formula & symmetry & case & method & remark & result \\
\hline
Sn2Ge5Pb & P3m1 & - & MS2 & - & V/N 27.7 A^3/atom \\
ordered Ge₀.₂₅Si₀.₇₅O₂ & No. 71 & - & PBE & - & calculated bandgap energy 3.87 eV \\
Pb2NiWO6 & Fm-3m & -1% uniaxial strain along [001] & HSE06 & - & calculated bandgap energy 3.47 eV \\
BaPbTi2O6 & Pmm2 & on the lattice of BaPbZr2O6 & r2SCAN & doubtful & hole conductivity effective mass (directional harmonic mean) 1.348 m₀ \\